Simulation summary

The reaction Si-O + H2 → Si-H + H-O of one molecule with one Si-O bond in glassy MgSiO3 (for cleavage of one 1.62 Å bond chosen for its low final-state energy, with attack on Si bound to 4 O and the leaving O bridging 1 Si and 2 Mg at 91° and 170° to the cleaved bond) was studied in transition-state theory on r2SCAN+rVV10 (remark: not checked against measurements; a learned potential made the glass; other bonds change too; includes the molecule's move from another atom, where it may react more easily; no tunnelling or back reaction), where its log10 of the pre-exponential factor in s⁻¹ at 25 °C, including the zero-point contribution equals 14.0, its log10 of the pre-exponential factor in s⁻¹ at 400 °C, including the zero-point contribution equals 13.3 and its log10 of the pre-exponential factor in s⁻¹ at 900 °C, including the zero-point contribution equals 13.1.
the gas-phase ion-pair formation e⁻ + Pt(OH)(hfac) → Pt(OH)⁺ + hfac⁻ + e⁻ (hfac: hexafluoroacetylacetonato) was studied in r2SCAN-D4//ωB97X-D3(BJ) (remark: not checked against measurements), where its reaction threshold energy from thermochemistry at 0 K equals 9.00 eV.
Within HISS, near-interfacial indium vacancy in the Al2O3/In0.5Ga0.5As(110) system (2.6 Å into the In0.5Ga0.5As from interface 2, the lower (110) face of In0.5Ga0.5As against Al2O3, at a site bonded to 4 As, Fermi level at the VBM of In0.5Ga0.5As, against tetragonal In) (remark: one site in one model; the defect moves or rebonds away from this site; a hybrid's energy for a metal is a doubtful reference; not checked against measurements) is found to have a defect formation energy in charge state +2 of 2.03 eV and a defect formation energy in charge state +1 of 1.75 eV.
The hydrogen-tin pair (H_i–Sn_Hf) in m-HfO2 (M_tot = 0 μ_B at q = -1, M_tot = 1 μ_B at q = -2, metastable state at q = -1) was studied in r2SCAN (remark: one charge is never the lowest (negative U); the pair isn't bound at some charges; from an extrapolated curve; such barriers missed their lab check, and real ones can be far lower), where its classical electron capture barrier at charge -1 from the configuration coordinate diagram equals 0.09 eV and its Marcus activation energy for electron capture by the defect in charge state -1 equals 0.10 eV.
polar orthorhombic (Pca21) Hf0.5Zr0.5O2 with Tm on 12.5% of the cation sites and compensating vacancies on 3.12% of the O sites (stress-free, one quasi-random Hf14Zr14Tm4O62 cell, uniform polarization reversal with oxygen crossing the cation planes, through Pbcm) was studied in PBEsol (remark: the same calculation in r2SCAN+rVV10 missed its lab check; real films switch at far lower fields), where its intrinsic E_c from the steepest slope of the path (forward) equals 24.3 MV/cm and its intrinsic coercive field for backward switching, from the steepest slope of the energy path equals 29.6 MV/cm.
Within r2SCAN, Ga on Zr's site next to Ge on Zr's site in monoclinic ZrO2 (P21/c) (charge -3) (remark: such values missed their lab check, which had only other elements) is found to have an initial-state Zr 3d core-level binding energy shift relative to the pristine crystal for an atom 2.8 Å from the defect center of -0.54 eV, an initial-state Zr 3d core-level binding energy shift relative to the pristine crystal for an atom 3.1 Å from the defect center of -0.67 eV and an initial-state Zr 3d core-level binding energy shift relative to the pristine crystal for an atom 4.0 Å from the defect center of -0.66 eV.
Within r2SCAN+rVV10, W_1 on Fe(100) (remark: this method missed its lab check on metal adatoms) is found to have an E_ad, free-atom reference (negative for exothermic adsorption) of -5.259 eV.
Within RPBE, Ti-for-Al substitution at the CSL interface of Al3Sc(111) and WC-type TaN(0001) (Ta-terminated) (Γ = 1/0.87 atoms/nm², 1:4 interface supercell, twisted by 0°, TaN lattice strained -1.6% and -1.6%) (remark: not checked against measurements; an idealized interface, with no sites tried inside the TaN) is found to have a minimum segregation energy over all sites, relative to a substitutional site in bulk Al3Sc (negative if bound) of -0.01 eV.